Calculated properties

formula & space group & case & functional & remark & formation energy [eV] \\
\hline
La2Ag3Zn4In & P-4m2 & neutral La-on-Zn antisite (site 1 of 3), 30-atom cell, from the pure elements & optPBE-vdW & doubtful: it includes the strain energy of another functional's geometry & 1.24 \\
monoclinic MoHf$_2$SnS$_8$ & C2/m & Sn$_{Hf}^{×}$, 24-atom cell, chemical potentials of the pure elements & vdW-DF-cx & doubtful: it includes the strain energy of another functional's geometry & 3.57 \\
tetragonal GaPd$_7$Ca$_2$P$_3$ & I$\bar{4}$m2 & Pd$_{P}^{×}$ (4-fold site), 26-atom cell, chemical potentials of the pure elements & r2SCAN & - & 2.99 \\
triclinic Sc$_6$GeAs$_2$Te$_3$ & P$\bar{1}$ & Ge$_{Sc}^{×}$ (next to 3 As and 3 Te), 36-atom cell, chemical potentials of the pure elements & r2SCAN & - & 3.28 \\
rhombohedral Na$_3$Cs$_3$As$_2$ & R$\bar{3}$m & Va$_{Na}^{×}$, 32-atom cell, chemical potentials of the pure elements & LDA & doubtful: it includes the strain energy of another functional's geometry & 1.26 \\
triclinic Al$_4$Ga$_3$As$_2$Sb$_5$ & P1 & Va$_{Al}^{×}$ (site 2 of 4), 28-atom cell, chemical potentials of the pure elements & HSE06 & doubtful: it includes the strain energy of another functional's geometry & 3.21 \\
Y2Ge2Bi & P4/mbm & neutral Y-on-Bi antisite, 30-atom cell, from the pure elements & r2SCAN & - & -1.39 \\
tetragonal SnAlPt$_5$ & P4/mmm & Sn$_{Pt}^{×}$ (11-fold site), 28-atom cell, chemical potentials of the pure elements & HSE06 & doubtful: it includes the strain energy of another functional's geometry & -0.20 \\
tetragonal Ca$_5$Ba$_4$ & I4/mmm & Ca$_{i}^{×}$, supercell of 27 atoms, under calcium-rich conditions & PET-OMAD-S (machine-learned potential) & - & 1.38 \\
monoclinic NbNaS$_6$ & Cc & He$_{i}^{×}$, 32-atom cell, chemical potentials of the pure elements & PBEsol & - & 0.27 \\
orthorhombic Al$_3$Fe$_2$Ca & Cmcm & N$_{i}^{×}$, 24-atom cell, chemical potentials of the pure elements & HSE06 & doubtful: it includes the strain energy of another functional's geometry & -0.65 \\
monoclinic Zn$_5$Cd$_2$MgO$_8$ & Pm & Va$_{O}^{×}$ (site 3 of 8), 32-atom cell, chemical potentials of the pure elements & optB88-vdW & doubtful: it includes the strain energy of another functional's geometry & 2.37 \\
tetragonal AgCsBr$_2$Cl & I4/mmm & Va$_{Ag}^{×}$ (next to 4 Br and 2 Cl), 30-atom cell, chemical potentials of the pure elements & PBEsol & doubtful & 1.40 \\
KYIn2Cl6 & R3 & neutral Cl vacancy (site 2 of 2), 30-atom cell, from the pure elements & PBEsol & - & 3.68 \\
tetragonal Ga$_4$NP$_2$As & P$\bar{4}$m2 & Va$_{As}^{×}$, 32-atom cell, chemical potentials of the pure elements & PBEsol & - & 2.47 \\
rhombohedral GaCu$_4$P$_{10}$ & R3m & Va$_{P}^{×}$ (site 4 of 4), 30-atom cell, chemical potentials of the pure elements & r2SCAN & - & 1.30 \\
tetragonal Sn$_3$Mg$_4$Ba$_2$Sb & P$\bar{4}$m2 & Sb$_{Mg}^{×}$ (site 1 of 3), 40-atom cell, chemical potentials of the pure elements & r2SCAN+SOC & doubtful: it includes the strain energy of another functional's geometry & 1.13 \\
orthorhombic Al$_4$CuAg$_2$ & Imm2 & Va$_{Al}^{×}$ (next to 5 Ag, 3 Al and 4 Cu), 35-atom cell, chemical potentials of the pure elements & r2SCAN+D4 & doubtful: it includes the strain energy of another functional's geometry & 0.91 \\
tetragonal SnHgAg$_2$Te$_4$ & I$\bar{4}$2m & Te$_{Ag}^{×}$, 32-atom cell, chemical potentials of the pure elements & PBEsol & doubtful & 1.14 \\
monoclinic Hf$_2$Se$_3$Te & P2/m & Te$_{Se}^{×}$ (site 3 of 3), 24-atom cell, chemical potentials of the pure elements & TM & doubtful: it includes the strain energy of another functional's geometry & 0.79 \\
tetragonal Sn$_2$AgLa$_5$ & I4/mmm & La$_{Sn}^{×}$, 32-atom cell, chemical potentials of the pure elements & r2SCAN+SOC & doubtful: it includes the strain energy of another functional's geometry & 2.64 \\
RuRh3Al4 & Pmmm & neutral O interstitial, 32-atom cell, from the pure elements & r2SCAN+D3(BJ) & - & 0.87 \\
W2IrCo & P4/mmm & neutral Ir-on-W antisite, 32-atom cell, from the pure elements & optB88-vdW & doubtful: it includes the strain energy of another functional's geometry & -0.17 \\
cubic SnAu$_4$Sr & F$\bar{4}$3m & Au$_{Sn}^{×}$, 24-atom cell, chemical potentials of the pure elements & MACE-MPA-0 (machine-learned potential) & - & -0.06 \\
trigonal TiNb$_2$Ba$_3$O$_9$ & P$\bar{3}$m1 & Ti$_{Nb}^{×}$, 30-atom cell, chemical potentials of the pure elements & HSE06 & doubtful: it includes the strain energy of another functional's geometry & -1.60 \\
trigonal NbHfCN & P3m1 & Va$_{Hf}^{×}$ (next to 6 N), 32-atom cell, chemical potentials of the pure elements & HSE06 & doubtful: it includes the strain energy of another functional's geometry & 3.89 \\
rhombohedral RbCsHCl & R3m & Cs$_{i}^{×}$, 28-atom cell, chemical potentials of the pure elements & optB88-vdW & doubtful: it includes the strain energy of another functional's geometry & 2.04 \\
tetragonal Pd$_{12}$TaY$_3$ & P4/mmm & Va$_{Pd}^{×}$ (site 3 of 5), 32-atom cell, chemical potentials of the pure elements & PBEsol & - & 1.93 \\
Hf2Zr2Co2In5 & P2/m & neutral Zr interstitial, 33-atom cell, from the pure elements & SevenNet-0 (machine-learned potential) & doubtful: a label or description may not fit the structure that was computed & 1.67 \\
monoclinic InLa$_3$O$_3$ & C2/m & Va$_{O}^{×}$ (site 2 of 3), 28-atom cell, chemical potentials of the pure elements & HSE06 & doubtful: it includes the strain energy of another functional's geometry & 6.08 \\
monoclinic Ti$_3$GeO$_8$ & P2 & O$_{i}^{×}$, 24-atom cell, chemical potentials of the pure elements & r2SCAN+D3(BJ)-ATM & doubtful: it includes the strain energy of another functional's geometry & 2.36 \\
trigonal NbTaSi$_3$C$_5$ & P3m1 & Ta$_{Nb}^{×}$, 40-atom cell, chemical potentials of the pure elements & PBEsol & - & -0.15 \\